zinc-blende AlP [F-43m], interstitial Cu, charge +1 by PBEsol => nearest-neighbor Cu–P distance (4 P atoms) 2.39 Å, k<sub>stretch</sub>(Cu–P) for the 4 nearest P atoms 2.6 eV/Å², nearest-neighbor Cu–Al distance (6 Al atoms) 2.79 Å, k<sub>stretch</sub>(Cu–Al) for the 6 nearest Al atoms 1.0 eV/Å²